{"compound": "Fe6Ni5Zn", "space_group": "Cmmm", "method": "DFT-r2SCAN", "mean Bader basin volume V_Bader of Fe [Å³]": 10.9, "mean Bader basin volume V_Bader of Ni [Å³]": 11.8, "mean Bader basin volume V_Bader of Zn [Å³]": 11.9}
{"compound": "Au8ZnIn2", "space_group": "Immm", "method": "DFT-r2SCAN", "mean Bader basin volume V_Bader of Au [Å³]": 20.3, "mean Bader basin volume V_Bader of Zn [Å³]": 10.8, "mean Bader basin volume V_Bader of In [Å³]": 17.0}
{"compound": "Y2Pt4GaGe3", "space_group": "P-4m2", "method": "DFT-r2SCAN", "mean Bader basin volume V_Bader of Y [Å³]": 15.6, "mean Bader basin volume V_Bader of Pt [Å³]": 23.2, "mean Bader basin volume V_Bader of Ga [Å³]": 13.5, "mean Bader basin volume V_Bader of Ge [Å³]": 15.3}
{"compound": "FeIn2TiO6", "space_group": "P1", "method": "r2SCAN+U", "mean Bader basin volume V_Bader of Fe [Å³]": 9.8, "mean Bader basin volume V_Bader of In [Å³]": 11.9, "mean Bader basin volume V_Bader of Ti [Å³]": 7.0, "mean Bader basin volume V_Bader of O [Å³]": 12.7}
{"compound": "Pd2Zn", "space_group": "P-3m1", "method": "DFT-r2SCAN", "mean Bader basin volume V_Bader of Pd [Å³]": 16.0, "mean Bader basin volume V_Bader of Zn [Å³]": 11.2}
{"compound": "In2NbCl4F2", "space_group": "C2/m", "method": "r2SCAN+rVV10", "mean Bader basin volume V_Bader of In [Å³]": 28.2, "mean Bader basin volume V_Bader of Nb [Å³]": 11.4, "mean Bader basin volume V_Bader of Cl [Å³]": 27.7, "mean Bader basin volume V_Bader of F [Å³]": 15.4}
{"compound": "PdSBrCl", "space_group": "P-1", "method": "r2SCAN+rVV10", "mean Bader basin volume V_Bader of Pd [Å³]": 17.5, "mean Bader basin volume V_Bader of S [Å³]": 19.5, "mean Bader basin volume V_Bader of Br [Å³]": 31.2, "mean Bader basin volume V_Bader of Cl [Å³]": 25.7}
{"compound": "RbKTeF6", "space_group": "P3", "method": "DFT-r2SCAN", "mean Bader basin volume V_Bader of Rb [Å³]": 26.3, "mean Bader basin volume V_Bader of K [Å³]": 19.3, "mean Bader basin volume V_Bader of Te [Å³]": 13.8, "mean Bader basin volume V_Bader of F [Å³]": 15.3}
{"compound": "Ag3Br3F", "space_group": "Cmcm", "method": "r2SCAN+rVV10", "mean Bader basin volume V_Bader of Ag [Å³]": 18.6, "mean Bader basin volume V_Bader of Br [Å³]": 29.0, "mean Bader basin volume V_Bader of F [Å³]": 15.3}
{"compound": "MoIr5Ga4", "space_group": "P4/mmm", "method": "DFT-r2SCAN", "mean Bader basin volume V_Bader of Mo [Å³]": 12.9, "mean Bader basin volume V_Bader of Ir [Å³]": 17.7, "mean Bader basin volume V_Bader of Ga [Å³]": 9.7}
{"compound": "Ba4RhPd", "space_group": "P2_1/c", "method": "DFT-r2SCAN", "mean Bader basin volume V_Bader of Ba [Å³]": 40.7, "mean Bader basin volume V_Bader of Rh [Å³]": 47.2, "mean Bader basin volume V_Bader of Pd [Å³]": 47.4}
{"compound": "Ba4PtN", "space_group": "C2/m", "method": "r2SCAN+rVV10", "mean Bader basin volume V_Bader of Ba [Å³]": 44.0, "mean Bader basin volume V_Bader of Pt [Å³]": 41.5, "mean Bader basin volume V_Bader of N [Å³]": 21.2}
{"compound": "lorenzenite (Na2Ti2Si2O9)", "method": "DFT-r2SCAN", "mean Bader basin volume V_Bader of Na [Å³]": 7.8, "mean Bader basin volume V_Bader of Ti [Å³]": 7.0, "mean Bader basin volume V_Bader of Si [Å³]": 2.8, "mean Bader basin volume V_Bader of O [Å³]": 14.4}
{"compound": "TlBaTaS4", "space_group": "P2_1/m", "method": "r2SCAN+rVV10", "mean Bader basin volume V_Bader of Tl [Å³]": 31.7, "mean Bader basin volume V_Bader of Ba [Å³]": 27.0, "mean Bader basin volume V_Bader of Ta [Å³]": 14.2, "mean Bader basin volume V_Bader of S [Å³]": 33.5}
{"compound": "CePO4", "space_group": "P6_222", "method": "r2SCAN+U", "mean Bader basin volume V_Bader of Ce [Å³]": 18.0, "mean Bader basin volume V_Bader of P [Å³]": 2.8, "mean Bader basin volume V_Bader of O [Å³]": 16.2}
{"compound": "Ni3Cu4Zn", "space_group": "C2/m", "method": "DFT-r2SCAN", "mean Bader basin volume V_Bader of Ni [Å³]": 11.4, "mean Bader basin volume V_Bader of Cu [Å³]": 11.1, "mean Bader basin volume V_Bader of Zn [Å³]": 11.1}